[DFT (PBEsol)] trigonal Ga₂AlN₂Sb (P3m1): minimum optical phonon frequency ω_min at the Γ point (imaginary modes negative) = 34.48 1/cm